When ordered Cd0.5Hg0.5Te (#31) is calculated with SCAN+rVV10, the excess enthalpy over a mechanical mixture of P42/mnm CdTe and P42/mnm HgTe is 5.131 meV per atom.